crystal	system	functional	remark	result
aminated m-HfO2(001) with 3.8 bridging NH2/nm² and 3.8 bridging OH/nm²	reaction Mo(CO)6 → MoC6O6* (in which its C bonds to the surface's O), in-plane cell area 1.06 nm², pressure of the gas 10 Pa	transition-state theory on ωB97M-V//r2SCAN+rVV10	r2SCAN+rVV10 missed its lab check on sticking probabilities; the product can fall back, so it assumes a further step that takes 1 s; the slab has a lower form; with estimated vibrations	log10 of the site-normalised net rate (s⁻¹) at 150 °C, parallel reactions not considered -11.9; log10 of the site-normalised net rate (s⁻¹) at 250 °C, parallel reactions not considered -12.4; log10 of the site-normalised net rate (s⁻¹) at 350 °C, parallel reactions not considered -12.8; log10 of the site-normalised net rate (s⁻¹) at 450 °C, parallel reactions not considered -13.0
amorphous SiO2 with 4.1 OH per nm²	reaction O-H* + Ru(EtCp)2 → O-Ru(EtCp)* + EtCpH (Ru(EtCp)2 = bis(ethylcyclopentadienyl)ruthenium) at a full inhibitor layer of benzotriazole (bound by benzotriazole + OH* → C6H4N3* + H2O; 2.1 per nm²), less one molecule per cell,, 1.45 nm² cell, gas at 10 Pa	transition-state theory on rev-vdW-DF2//r2SCAN+rVV10	not checked against measurements; one patch of a glass that a learned potential made; the reference layer relaxed to a lower form; the slab has a lower form; with estimated vibrations	log10 of the site-normalised net rate (s⁻¹) at 150 °C, parallel reactions not considered -13.7; log10 of the site-normalised net rate (s⁻¹) at 250 °C, parallel reactions not considered -10.3; log10 of the site-normalised net rate (s⁻¹) at 350 °C, parallel reactions not considered -8.0
clean (111) facet of Cu	reaction C4H9S* → C4H8S + H* at a full inhibitor layer of diethyl sulfide (bound by Et2S → C4H9S* + ½ H2; 2.7 per nm²), simulation cell cross-section 1.48 nm²	transition-state theory on r2SCAN+rVV10	this method missed its lab check on layers' densities and losses; faster ways of decomposing weren't searched	log10 of the site-normalised net rate (s⁻¹) at 150 °C, parallel reactions not considered 1.0; log10 of the site-normalised net rate (s⁻¹) at 250 °C, parallel reactions not considered 3.3; log10 of the site-normalised net rate (s⁻¹) at 350 °C, parallel reactions not considered 5.0; log10 of the site-normalised net rate (s⁻¹) at 450 °C, parallel reactions not considered 6.1
pristine TiN(100)	reaction [C4H9S]* + ZrCp(NMe2)3 → NMe2* + [C4H9S]Zr(C5H5)(NMe2)2 (ZrCp(NMe2)3 = (cyclopentadienyl)tris(dimethylamido)zirconium) at a full inhibitor layer of butanethiol (bound by BuSH → C4H9S* + ½ H2; 5.6 per nm²), in-plane cell area 1.78 nm², pressure of the gas 10 Pa	transition-state theory on rev-vdW-DF2//r2SCAN+rVV10	not checked against measurements; a structure isn't fully relaxed; from a constrained structure, not a true saddle; the final products' energy is unknown; the reference layer relaxed to a lower form; with estimated vibrations	log10 of the site-normalised net rate (s⁻¹) at 150 °C, parallel reactions not considered -95.4; log10 of the site-normalised net rate (s⁻¹) at 250 °C, parallel reactions not considered -78.6; log10 of the site-normalised net rate (s⁻¹) at 350 °C, parallel reactions not considered -67.1
a-MoO3 with 4.1 OH/nm² (Mo native oxide model)	reaction O-H* + Ru(EtCp)2 → O-Ru(EtCp)* + EtCpH (Ru(EtCp)2 = bis(ethylcyclopentadienyl)ruthenium) at a full inhibitor layer of aniline (bound by aniline + OH* → C6H6N* + H2O; 2.7 per nm²), less one molecule per cell,, in-plane cell area 1.46 nm², pressure of the gas 10 Pa	transition-state theory on r2SCAN+rVV10	not checked against measurements; an unconfirmed saddle; one patch of a glass that a learned potential made; with estimated vibrations	log10 of the site-normalised net rate (s⁻¹) at 150 °C, parallel reactions not considered -10.2; log10 of the site-normalised net rate (s⁻¹) at 250 °C, parallel reactions not considered -7.3; log10 of the site-normalised net rate (s⁻¹) at 350 °C, parallel reactions not considered -5.4
bare W(110)	reaction HfCp(NMe2)3 → C11H22HfN3* + H* (by C-H scission; HfCp(NMe2)3 = (cyclopentadienyl)tris(dimethylamido)hafnium) at a full inhibitor layer of butyltrihydroxysilane (bound by Si(nBu)(OH)3 → SiC4H11O3* + ½ H2; 5.4 per nm²), less one molecule per cell,, 1.48 nm² cell, gas at 10 Pa	transition-state theory on rev-vdW-DF2//r2SCAN+rVV10	not checked against measurements; from a constrained structure, not a true saddle; the final products' energy is unknown; the reference layer relaxed to a lower form; with estimated vibrations	log10 of the site-normalised net rate (s⁻¹) at 150 °C, parallel reactions not considered -73.8; log10 of the site-normalised net rate (s⁻¹) at 250 °C, parallel reactions not considered -61.0; log10 of the site-normalised net rate (s⁻¹) at 350 °C, parallel reactions not considered -52.3
bare cubic TaN(100), distorted	reaction C2H3O2* → CH3* + CO2 at a full inhibitor layer of acetic acid (bound by AcOH → C2H3O2* + ½ H2; 5.2 per nm²), 1.54 nm² cell	transition-state theory on optB88-vdW//r2SCAN+rVV10	r2SCAN+rVV10 missed its lab check on layers' densities and losses; a higher saddle may lie on the way; a structure isn't fully relaxed; faster ways of decomposing weren't searched; the ideal slab's distortion is peculiar to this cell; with estimated vibrations	log10 of the site-normalised net rate (s⁻¹) at 150 °C, parallel reactions not considered -18.0; log10 of the site-normalised net rate (s⁻¹) at 250 °C, parallel reactions not considered -12.0; log10 of the site-normalised net rate (s⁻¹) at 350 °C, parallel reactions not considered -7.9; log10 of the site-normalised net rate (s⁻¹) at 450 °C, parallel reactions not considered -4.9
amorphous Al2O3 surface bearing 7.2 OH groups per nm²	reaction O-[C6H12BO2]* + MoO2Cl2 → O-MoO2Cl* + [C6H12BO2]Cl at a full inhibitor layer of pinacolborane (bound by HBpin + H* → BC6H12O2* + H2; 2.7 per nm²), in-plane cell area 1.11 nm², pressure of the gas 10 Pa	transition-state theory on HSE06-D3(BJ)//r2SCAN+rVV10	not checked against measurements; an unconfirmed saddle; one patch of a glass that a learned potential made; the slab has a lower form; with estimated vibrations	log10 of the site-normalised net rate (s⁻¹) at 250 °C, parallel reactions not considered -3.5; log10 of the site-normalised net rate (s⁻¹) at 400 °C, parallel reactions not considered -3.0; log10 of the site-normalised net rate (s⁻¹) at 550 °C, parallel reactions not considered -2.6
amorphous Ta2O5 with 4.7 OH per nm², carrying the product of Ru(chd)(CO)3 → Ru(chd)(CO)2* + CO	reaction Ru(chd)(CO)2* + H2 → Ru(chd)(CO)2(H2) (which leaves the surface), 1.27 nm² cell, gas at 10 Pa	transition-state theory on rev-vdW-DF2//r2SCAN+rVV10	not checked against measurements; one patch of a glass that a learned potential made; the precursor's own reaction is doubtful; the saddle may be that of another motion; the slab has a lower form	log10 of the site-normalised net rate (s⁻¹) at 150 °C, parallel reactions not considered -1.7; log10 of the site-normalised net rate (s⁻¹) at 250 °C, parallel reactions not considered -0.6; log10 of the site-normalised net rate (s⁻¹) at 350 °C, parallel reactions not considered 0.3; log10 of the site-normalised net rate (s⁻¹) at 450 °C, parallel reactions not considered 0.9
clean (110) facet of Mo	reaction [C7H15F3NSi]* + MoCl5 → Cl* + [C7H15F3NSi]MoCl4* at a full inhibitor layer of (dimethylamino)dimethyl(3,3,3-trifluoropropyl)silane (bound by SiMe2(C2H4CF3)(NMe2) → SiC7H15NF3* + ½ H2; 2.0 per nm²), in-plane cell area 1.54 nm², pressure of the gas 10 Pa	transition-state theory on rev-vdW-DF2//r2SCAN+rVV10	not checked against measurements; from a constrained structure, not a true saddle; the adsorbed precursor is ionized, so this holds only at about one per cell; the top may be a constrained point on the way into the layer; with estimated vibrations	log10 of the site-normalised net rate (s⁻¹) at 250 °C, parallel reactions not considered 4.1; log10 of the site-normalised net rate (s⁻¹) at 400 °C, parallel reactions not considered 4.1; log10 of the site-normalised net rate (s⁻¹) at 550 °C, parallel reactions not considered 4.0
disordered RuO2 layer on Ru(0001), with 3.8 OH per nm² (a model of ruthenium's native oxide)	reaction Ru(EtCp)2 → C14H17Ru* + H* (by C-H scission; Ru(EtCp)2 = bis(ethylcyclopentadienyl)ruthenium) at a full inhibitor layer of butylphosphonic acid (bound by BuPO3H2 + OH* → PC4H10O3* + H2O; 3.8 per nm²), less one molecule per cell,, in-plane cell area 1.57 nm², pressure of the gas 10 Pa	transition-state theory on r2SCAN+rVV10	not checked against measurements; a higher saddle may lie on the way; an unconfirmed saddle; its electronic state is in doubt; one patch of a glass that a learned potential made; the product can fall back, so it assumes a further step that takes 1 s; the reference layer relaxed to a lower form; with estimated vibrations	log10 of the site-normalised net rate (s⁻¹) at 150 °C, parallel reactions not considered -24.0; log10 of the site-normalised net rate (s⁻¹) at 250 °C, parallel reactions not considered -22.2; log10 of the site-normalised net rate (s⁻¹) at 350 °C, parallel reactions not considered -20.9
clean (0001) facet of Co	reaction Mo(NtBu)2(NMe2)2 → C12H29MoN4* + H* (by C-H scission; Mo(NtBu)2(NMe2)2 = bis(tert-butylimido)bis(dimethylamido)molybdenum), in-plane cell area 1.47 nm², pressure of the gas 10 Pa	transition-state theory on rev-vdW-DF2//r2SCAN+rVV10	this method missed its lab check on sticking probabilities; assumes that the H is carried off; with estimated vibrations	log10 of the site-normalised net rate (s⁻¹) at 150 °C, parallel reactions not considered 4.2; log10 of the site-normalised net rate (s⁻¹) at 250 °C, parallel reactions not considered 4.1; log10 of the site-normalised net rate (s⁻¹) at 350 °C, parallel reactions not considered 4.1; log10 of the site-normalised net rate (s⁻¹) at 450 °C, parallel reactions not considered 4.0
amorphous Si3N4 with 4.3×10¹⁴ cm⁻² NH2 and 4.3×10¹⁴ cm⁻² NH	reaction N-H* + Ru(EtCp)2 → N-Ru(EtCp)* + EtCpH (Ru(EtCp)2 = bis(ethylcyclopentadienyl)ruthenium) at a full inhibitor layer of 1,2-ethanedithiol (bound by ethanedithiol + NH2* → C2H5S2* + NH3; 3.4 per nm²), in-plane cell area 1.16 nm², pressure of the gas 10 Pa	transition-state theory on r2SCAN+rVV10	not checked against measurements; an unconfirmed saddle; crowded by its periodic images; its edge-sharing tetrahedra may be unusually reactive; one patch of a glass that a learned potential made; the reference layer relaxed to a lower form; the separated products may be too high; the slab has a lower form; with estimated vibrations	log10 of the site-normalised net rate (s⁻¹) at 150 °C, parallel reactions not considered -33.1; log10 of the site-normalised net rate (s⁻¹) at 250 °C, parallel reactions not considered -27.1; log10 of the site-normalised net rate (s⁻¹) at 350 °C, parallel reactions not considered -22.9
clean (0001) facet of Ru	reaction [C8H17O3P]H* + HfCp(NMe2)3 → [C8H17O3P]Hf(C5H5)(NMe2)2* + HNMe2 (HfCp(NMe2)3 = (cyclopentadienyl)tris(dimethylamido)hafnium) at a full inhibitor layer of octylphosphonic acid (bound by OctPO3H2 → PC8H18O3* + ½ H2; 5.7 per nm²), less one molecule per cell,, in-plane cell area 1.57 nm², pressure of the gas 10 Pa	transition-state theory on r2SCAN+rVV10	not checked against measurements; from a constrained structure, not a true saddle; the final products' energy is unknown; the reference layer relaxed to a lower form; with estimated vibrations	log10 of the site-normalised net rate (s⁻¹) at 150 °C, parallel reactions not considered -75.7; log10 of the site-normalised net rate (s⁻¹) at 250 °C, parallel reactions not considered -62.6; log10 of the site-normalised net rate (s⁻¹) at 350 °C, parallel reactions not considered -53.6
hydroxylated monoclinic ZrO2(-111), with 4.5 bridging OH per nm², carrying the product of Ru(dmbd)(CO)3 → Ru(dmbd)(CO)2* + CO	reaction Ru(dmbd)(CO)2* + H2 → RuH(CO)2(dmbd·H)*, in-plane cell area 1.33 nm², pressure of the gas 10 Pa	transition-state theory on HSE06-D3(BJ)//r2SCAN+rVV10	not checked against measurements; an unconfirmed saddle; the product can fall back, so it assumes a further step that takes 1 s; with estimated vibrations	log10 of the site-normalised net rate (s⁻¹) at 150 °C, parallel reactions not considered -14.3; log10 of the site-normalised net rate (s⁻¹) at 250 °C, parallel reactions not considered -13.5; log10 of the site-normalised net rate (s⁻¹) at 350 °C, parallel reactions not considered -13.0; log10 of the site-normalised net rate (s⁻¹) at 450 °C, parallel reactions not considered -12.6
Si(110), with one H on each top Si atom	reaction Si-H* + MoCl5 → Si-MoCl4* + HCl, 1.25 nm² cell, gas at 10 Pa	transition-state theory on optB88-vdW//r2SCAN+rVV10	r2SCAN+rVV10 missed its lab check on sticking probabilities; a spin crossing wasn't calculated	log10 of the site-normalised net rate (s⁻¹) at 150 °C, parallel reactions not considered -6.5; log10 of the site-normalised net rate (s⁻¹) at 250 °C, parallel reactions not considered -4.9; log10 of the site-normalised net rate (s⁻¹) at 350 °C, parallel reactions not considered -3.7; log10 of the site-normalised net rate (s⁻¹) at 450 °C, parallel reactions not considered -2.9